Calculated properties

At the r²SCAN level, a freestanding 2.32-nm-thick (110)-oriented thin film of ruthenium aluminide (RuAl) (Pm-3m) (d = 11 ML, current parallel to [001], T = 300 K) (remark: not checked against measurements; magnetic here, unlike the bulk, perhaps spuriously; functionals differ widely on its moments) shows a Sharvin conductance per unit width of 34.8 G₀/nm, a ballistic conductance normalised to cross-sectional area of 1.16 ×10¹⁵ S/m², a ballistic G/A as a fraction of the bulk value of 0.916, a conductivity normalised by its bulk value at the same constant τ of 0.774 and a majority-spin fraction of the ballistic conductance of 50 %.

According to r²SCAN, a freestanding 1.76-nm-thick (111)-oriented thin film of rhodium (Rh) (Fm-3m) (8 atomic planes, ordered array of 8 N adatoms per nm² on the upper surface, at 300 K, current flow in the [1-21] direction) (remark: not checked against measurements; magnetic here, unlike the bulk, perhaps spuriously; functionals differ widely on its moments; the adsorbed layer is unstable against desorbing as molecules) has a ballistic conductance per width G/W at -0.2 eV relative to the Fermi level of 36.5 G₀/nm, a ballistic conductance per width G/W at -0.1 eV relative to the Fermi level of 36.8 G₀/nm, a ballistic conductance per width G/W at +0.1 eV relative to the Fermi level of 34.7 G₀/nm and a ballistic conductance per width G/W at +0.2 eV relative to the Fermi level of 33.4 G₀/nm.

According to PBEsol on rescaled r2SCAN geometries, a freestanding 0.67-nm-thick (110)-oriented thin film of molybdenum (Mo) (Im-3m) (3 atomic planes, ordered array of 7.1 H adatoms per nm² on the upper surface, at 300 K, current flow in the [1-1-1] direction) (remark: not checked against measurements) has a ballistic conductance per width G/W at -0.2 eV relative to the Fermi level of 11.7 G₀/nm, a ballistic conductance per width G/W at -0.1 eV relative to the Fermi level of 10.9 G₀/nm, a ballistic conductance per width G/W at +0.1 eV relative to the Fermi level of 12.6 G₀/nm and a ballistic conductance per width G/W at +0.2 eV relative to the Fermi level of 13.0 G₀/nm.

According to r²SCAN, a free-standing 1.18 nm thick (001) film of NbAs (I41md) (8 atomic layers, unlike faces with the top one Nb-terminated, with 8.3 O atoms/nm² adsorbed in an ordered layer on the top face, 300 K, current along the more conductive in-plane <100> axis) (remark: not checked against measurements) has a ballistic conductance per width G/W at -0.2 eV relative to the Fermi level of 5.74 G₀/nm, a ballistic conductance per width G/W at -0.1 eV relative to the Fermi level of 5.21 G₀/nm, a ballistic conductance per width G/W at +0.1 eV relative to the Fermi level of 3.71 G₀/nm and a ballistic conductance per width G/W at +0.2 eV relative to the Fermi level of 3.79 G₀/nm.

According to r²SCAN, a freestanding 3.1-nm-thick (111)-oriented thin film of copper (Cu) (Fm-3m) (15 atomic planes, ordered array of 9 N adatoms per nm² on the upper surface, at 300 K, current flow in the [10-1] direction) (remark: not checked against measurements; the adsorbed layer is unstable against desorbing as molecules) has a Sharvin conductance per unit width of 33.0 G₀/nm, a ballistic conductance normalised to cross-sectional area of 0.826 ×10¹⁵ S/m², a ballistic G/A as a fraction of the bulk value of 0.703, a conductivity normalised by its bulk value at the same constant τ of 0.537 and a G_bal/G_bal,clean along the same crystal direction of 0.708.

According to PBEsol + non-self-consistent spin-orbit coupling on rescaled r2SCAN geometries, a freestanding 0.99-nm-thick (001)-oriented thin film of Ru2Si (Pnma) (16 atomic layers thick, terminated on each side by Si 0.24 Å above the next Ru plane before relaxation, current in the [100] direction at 300 K) (remark: not checked against measurements) has a ballistic conductance per width G/W at -0.2 eV relative to the Fermi level of 4.59 G₀/nm, a ballistic conductance per width G/W at -0.1 eV relative to the Fermi level of 4.94 G₀/nm, a ballistic conductance per width G/W at +0.1 eV relative to the Fermi level of 5.03 G₀/nm and a ballistic conductance per width G/W at +0.2 eV relative to the Fermi level of 5.10 G₀/nm.

At the RPBE on rescaled PBEsol geometries level, a free-standing 1.81 nm thick (111) film of Pt (Fm-3m) (8 atomic layers, 300 K, current along [10-1]) (remark: not checked against measurements) shows a ballistic conductance per width G/W at -0.2 eV relative to the Fermi level of 42.3 G₀/nm, a ballistic conductance per width G/W at -0.1 eV relative to the Fermi level of 44.8 G₀/nm, a ballistic conductance per width G/W at +0.1 eV relative to the Fermi level of 36.3 G₀/nm and a ballistic conductance per width G/W at +0.2 eV relative to the Fermi level of 29.4 G₀/nm.

At the PBEsol on rescaled r2SCAN geometries level, a freestanding 1.07-nm-thick (0001)-oriented thin film of ruthenium (Ru) (P63/mmc) (5 atomic planes, ordered array of 7.9 Cl adatoms per nm² on the upper surface, at 300 K, current flow in the [1-100] direction) (remark: not checked against measurements; the adsorbed atoms are so close that they probably repel and overlap) shows a ballistic conductance per width G/W at -0.2 eV relative to the Fermi level of 18.2 G₀/nm, a ballistic conductance per width G/W at -0.1 eV relative to the Fermi level of 19.5 G₀/nm, a ballistic conductance per width G/W at +0.1 eV relative to the Fermi level of 20.4 G₀/nm and a ballistic conductance per width G/W at +0.2 eV relative to the Fermi level of 21.0 G₀/nm.

According to PBEsol on rescaled r2SCAN geometries, a freestanding 1.33-nm-thick (111)-oriented thin film of iridium (Ir) (Fm-3m) (d = 6 ML, current parallel to [1-21], T = 300 K) (remark: not checked against measurements) has a Sharvin conductance per unit width of 29.9 G₀/nm, a ballistic conductance normalised to cross-sectional area of 1.75 ×10¹⁵ S/m², a ballistic G/A as a fraction of the bulk value of 0.863 and a conductivity normalised by its bulk value at the same constant τ of 0.676.

At the PBEsol on rescaled r2SCAN geometries level, a freestanding 1.11-nm-thick (001)-oriented thin film of nickel monosilicide (NiSi) (Pnma) (16 atomic layers thick, terminated on each side by Si 0.59 Å above the next Ni plane before relaxation, current in the [010] direction at 300 K) (remark: not checked against measurements) shows a Sharvin conductance per unit width of 7.59 G₀/nm, a ballistic conductance normalised to cross-sectional area of 0.529 ×10¹⁵ S/m², a ballistic G/A as a fraction of the bulk value of 0.916 and a conductivity normalised by its bulk value at the same constant τ of 0.679.

At the PBEsol on rescaled r2SCAN geometries level, a free-standing 0.38 nm thick (110) film of CoSi2 (Fm-3m) (2 atomic layers, 300 K, current along [001]) (remark: not checked against measurements) shows a Sharvin conductance per unit width of 2.99 G₀/nm, a ballistic conductance normalised to cross-sectional area of 0.616 ×10¹⁵ S/m², a ballistic G/A as a fraction of the bulk value of 0.765 and a conductivity normalised by its bulk value at the same constant τ of 0.375.

According to RPBE on rescaled r2SCAN geometries, a free-standing 0.84 nm thick (110) film of RhAl (Pm-3m) (4 atomic layers, 300 K, current along [001]) (remark: not checked against measurements) has a ballistic conductance per width G/W at -0.2 eV relative to the Fermi level of 7.36 G₀/nm, a ballistic conductance per width G/W at -0.1 eV relative to the Fermi level of 7.42 G₀/nm, a ballistic conductance per width G/W at +0.1 eV relative to the Fermi level of 7.57 G₀/nm and a ballistic conductance per width G/W at +0.2 eV relative to the Fermi level of 7.70 G₀/nm.

At the PBEsol + non-self-consistent spin-orbit coupling on rescaled r2SCAN geometries level, a freestanding 2.92-nm-thick (110)-oriented thin film of tungsten (W) (Im-3m) (d = 13 ML, current parallel to [1-1-1], T = 300 K) (remark: not checked against measurements) shows a Sharvin conductance per unit width of 35.5 G₀/nm, a ballistic conductance normalised to cross-sectional area of 0.947 ×10¹⁵ S/m², a ballistic G/A as a fraction of the bulk value of 1.09 and a conductivity normalised by its bulk value at the same constant τ of 0.929.

According to RPBE on rescaled r2SCAN geometries, a freestanding 2.9-nm-thick (100)-oriented thin film of copper dialuminide (CuAl2) (I4/mcm) ([001] transport at 300 K, 29-atomic-layer slab with two Al-terminated surfaces, each cleaved 1.09 Å above the underlying Al layer) (remark: not checked against measurements) has a ballistic conductance per width G/W at -0.2 eV relative to the Fermi level of 34.7 G₀/nm, a ballistic conductance per width G/W at -0.1 eV relative to the Fermi level of 35.5 G₀/nm, a ballistic conductance per width G/W at +0.1 eV relative to the Fermi level of 33.2 G₀/nm and a ballistic conductance per width G/W at +0.2 eV relative to the Fermi level of 32.5 G₀/nm.

According to PBEsol on rescaled r2SCAN geometries, a freestanding 3.04-nm-thick (110)-oriented thin film of tantalum (Ta) (Im-3m) (d = 13 ML, current parallel to [1-1-1], T = 300 K) (remark: not checked against measurements; a lower magnetic state may have been missed) has a Sharvin conductance per unit width of 55.5 G₀/nm, a ballistic conductance normalised to cross-sectional area of 1.43 ×10¹⁵ S/m², a ballistic G/A as a fraction of the bulk value of 0.791 and a conductivity normalised by its bulk value at the same constant τ of 0.656.

According to RPBE on rescaled r2SCAN geometries, a freestanding 0.42-nm-thick (110)-oriented thin film of aluminum (Al) (Fm-3m) (d = 3 ML, current parallel to [1-10], T = 300 K) (remark: not checked against measurements) has a Sharvin conductance per unit width of 9.37 G₀/nm, a ballistic conductance normalised to cross-sectional area of 1.69 ×10¹⁵ S/m², a ballistic G/A as a fraction of the bulk value of 1.17 and a conductivity normalised by its bulk value at the same constant τ of 1.03.

At the RPBE on rescaled r2SCAN geometries level, a free-standing 1.02 nm thick (100) film of Al3Sc (Pm-3m) (5 atomic layers, both faces Al-terminated, 300 K, current along [011]) (remark: not checked against measurements) shows a ballistic conductance per width G/W at -0.2 eV relative to the Fermi level of 7.15 G₀/nm, a ballistic conductance per width G/W at -0.1 eV relative to the Fermi level of 6.49 G₀/nm, a ballistic conductance per width G/W at +0.1 eV relative to the Fermi level of 8.18 G₀/nm and a ballistic conductance per width G/W at +0.2 eV relative to the Fermi level of 8.75 G₀/nm.

According to RPBE on rescaled r2SCAN geometries, a freestanding 0.68-nm-thick (110)-oriented thin film of tungsten disilicide (WSi2) (I4/mmm) (3 atomic planes, ordered array of 5.6 O adatoms per nm² on the upper surface, at 300 K, current flow in the [1-1-1] direction) (remark: not checked against measurements) has a ballistic conductance per width G/W at -0.2 eV relative to the Fermi level of 7.19 G₀/nm, a ballistic conductance per width G/W at -0.1 eV relative to the Fermi level of 7.09 G₀/nm, a ballistic conductance per width G/W at +0.1 eV relative to the Fermi level of 4.44 G₀/nm and a ballistic conductance per width G/W at +0.2 eV relative to the Fermi level of 4.15 G₀/nm.

According to RPBE on rescaled r2SCAN geometries, a free-standing 1.07 nm thick (111) film of NiAl (Pm-3m) (13 atomic layers, both faces Al-terminated, with 7.1 Cl atoms/nm² adsorbed in an ordered layer on the top face, 300 K, current along [10-1]) (remark: not checked against measurements) has a Sharvin conductance per unit width of 9.39 G₀/nm, a ballistic conductance normalised to cross-sectional area of 0.665 ×10¹⁵ S/m², a ballistic G/A as a fraction of the bulk value of 0.667, a conductivity normalised by its bulk value at the same constant τ of 0.547 and a G_bal/G_bal,clean along the same crystal direction of 0.950.

According to r²SCAN, a freestanding 0.24-nm-thick (100)-oriented thin film of PtAl (P213) (2 atomic layers, both surfaces Al/Pt-terminated and cut 0.92 Å above the next Al/Pt plane, T = 300 K, transport along the lower-conductivity in-plane <100> direction) (remark: not checked against measurements) has a Sharvin conductance per unit width of 4.03 G₀/nm, a ballistic conductance normalised to cross-sectional area of 1.28 ×10¹⁵ S/m², a ballistic G/A as a fraction of the bulk value of 6.34 and a conductivity normalised by its bulk value at the same constant τ of 10.2.

According to GGA-PBEsol, a freestanding 1.2-nm-thick (110)-oriented thin film of cobalt aluminide (CoAl) (Pm-3m) (6 atomic planes, ordered array of 8.9 H adatoms per nm² on the upper surface, at 300 K, current flow in the [001] direction) (remark: not checked against measurements) has a Sharvin conductance per unit width of 8.40 G₀/nm, a ballistic conductance normalised to cross-sectional area of 0.543 ×10¹⁵ S/m², a ballistic G/A as a fraction of the bulk value of 1.12, a conductivity normalised by its bulk value at the same constant τ of 0.877 and a G_bal/G_bal,clean along the same crystal direction of 0.811.

At the PBEsol on rescaled r2SCAN geometries level, a free-standing 0.8 nm thick (0001) film of MoP (P-6m2) (5 atomic layers, both faces Mo-terminated, with 5.5 Cl atoms/nm² adsorbed in an ordered layer on the top face, 300 K, current along [1-100]) (remark: not checked against measurements; the adsorbed atoms are so close that they probably repel and overlap) shows a ballistic conductance per width G/W at -0.2 eV relative to the Fermi level of 8.70 G₀/nm, a ballistic conductance per width G/W at -0.1 eV relative to the Fermi level of 8.13 G₀/nm, a ballistic conductance per width G/W at +0.1 eV relative to the Fermi level of 6.38 G₀/nm and a ballistic conductance per width G/W at +0.2 eV relative to the Fermi level of 6.89 G₀/nm.

At the RPBE on rescaled r2SCAN geometries level, a freestanding 1.02-nm-thick (001)-oriented thin film of titanium aluminide (TiAl) (P4/mmm) (indices of the four-atom cell, 5 atomic layers, both faces Al-terminated, 300 K, current along [100]) (remark: not checked against measurements) shows a Sharvin conductance per unit width of 8.85 G₀/nm, a ballistic conductance normalised to cross-sectional area of 0.667 ×10¹⁵ S/m², a ballistic G/A as a fraction of the bulk value of 0.786 and a conductivity normalised by its bulk value at the same constant τ of 0.659.

According to PBEsol on rescaled r2SCAN geometries, a freestanding 4.02-nm-thick (110)-oriented thin film of IrAl (Pm-3m) (d = 19 ML, current parallel to [001], T = 300 K) (remark: not checked against measurements) has a Sharvin conductance per unit width of 21.0 G₀/nm, a ballistic conductance normalised to cross-sectional area of 0.405 ×10¹⁵ S/m², a ballistic G/A as a fraction of the bulk value of 1.18 and a conductivity normalised by its bulk value at the same constant τ of 0.936.